Task: estimate the rVV10 result for Co₄Ir₂NiRh [P4/mmm, tetragonal] (remark: doubtful).
Answer: elastic modulus C44 147.9 GPa, μ_orb of the most magnetic element 0.100 μB, polycrystalline Poisson's ratio ν (Hill average) 0.251, vL (polycrystal) 5.087 km s⁻¹, transverse elastic wave velocity in the polycrystal 2.934 km s⁻¹ and Debye temperature ΘD from the average sound velocity 417.6 K

Task: estimate the DFT-LDA result for CaF2-type NiSi₂.
Answer: elastic modulus C44 78.71 GPa, polycrystalline Poisson's ratio ν (Hill average) 0.350, vL (polycrystal) 6.926 km s⁻¹, transverse elastic wave velocity in the polycrystal 3.329 km s⁻¹ and Debye temperature ΘD from the average sound velocity 476.2 K

Task: estimate the DFT (PBEsol) result for Cu₂LuMg [Fm3̄m, cubic].
Answer: elastic modulus C44 37.98 GPa, polycrystalline Poisson's ratio ν (Hill average) 0.331, vL (polycrystal) 3.949 km s⁻¹, transverse elastic wave velocity in the polycrystal 1.986 km s⁻¹ and Debye temperature ΘD from the average sound velocity 258.7 K

Task: estimate the PET-OMat-S (machine-learned potential) result for Sc2Ni4AlSi3 [P-4m2].
Answer: elastic modulus C44 65.33 GPa, polycrystalline Poisson's ratio ν (Hill average) 0.335, vL (polycrystal) 6.367 km s⁻¹, transverse elastic wave velocity in the polycrystal 3.174 km s⁻¹ and Debye temperature ΘD from the average sound velocity 438.5 K

Q: What does r2SCAN meta-GGA give for Ag₈Pb [I4/mmm, tetragonal]?
A: The elastic modulus C44 is 34.14 GPa, the polycrystalline Poisson's ratio ν (Hill average) is 0.381, the vL (polycrystal) is 3.348 km s⁻¹, the transverse elastic wave velocity in the polycrystal is 1.470 km s⁻¹ and the Debye temperature ΘD from the average sound velocity is 186.9 K.

Task: estimate the SevenNet-0 (machine-learned potential) result for Co₆NiPt [P4/nmm, tetragonal].
Answer: elastic modulus C44 80.76 GPa, polycrystalline Poisson's ratio ν (Hill average) 0.360, vL (polycrystal) 5.009 km s⁻¹, transverse elastic wave velocity in the polycrystal 2.340 km s⁻¹ and Debye temperature ΘD from the average sound velocity 347.9 K

Task: estimate the PET-OMAD-S (machine-learned potential) result for Na2Mg2AsP [P-4m2].
Answer: elastic modulus C44 22.46 GPa, polycrystalline Poisson's ratio ν (Hill average) 0.242, vL (polycrystal) 5.495 km s⁻¹, transverse elastic wave velocity in the polycrystal 3.206 km s⁻¹ and Debye temperature ΘD from the average sound velocity 378.1 K

Task: estimate the SevenNet-0 (machine-learned potential) result for CaPTeY [R3m, rhombohedral] (at the lattice parameters of CaLaPTe).
Answer: elastic modulus C44 23.83 GPa, polycrystalline Poisson's ratio ν (Hill average) 0.263, vL (polycrystal) 4.367 km s⁻¹, transverse elastic wave velocity in the polycrystal 2.476 km s⁻¹ and Debye temperature ΘD from the average sound velocity 263.5 K

Task: estimate the MACE-MPA-0+D3(BJ) (machine-learned potential) result for In₂Mg₂S₃Te₂ [P3̄m1, trigonal].
Answer: elastic modulus C44 10.82 GPa and polycrystalline Poisson's ratio ν (Hill average) 0.294

Q: What does SevenNet-0+D3(BJ) (machine-learned potential) give for LiScZr2O6 [R3]?
A: The elastic modulus C44 is 66.96 GPa, the polycrystalline Poisson's ratio ν (Hill average) is 0.283, the vL (polycrystal) is 6.746 km s⁻¹, the transverse elastic wave velocity in the polycrystal is 3.714 km s⁻¹ and the Debye temperature ΘD from the average sound velocity is 537.7 K.

Q: What does SevenNet-l3i5 (machine-learned potential) give for Ir8Ge [I4/mmm]?
A: The elastic modulus C44 is 125.7 GPa, the polycrystalline Poisson's ratio ν (Hill average) is 0.371, the vL (polycrystal) is 4.818 km s⁻¹, the transverse elastic wave velocity in the polycrystal is 2.184 km s⁻¹ and the Debye temperature ΘD from the average sound velocity is 300.1 K.

Task: estimate the MACE-MPA-0 (machine-learned potential) result for Ag₄Au₄Sn [I4/mmm, tetragonal].
Answer: elastic modulus C44 27.23 GPa, polycrystalline Poisson's ratio ν (Hill average) 0.410, vL (polycrystal) 2.934 km s⁻¹, transverse elastic wave velocity in the polycrystal 1.145 km s⁻¹ and Debye temperature ΘD from the average sound velocity 145.7 K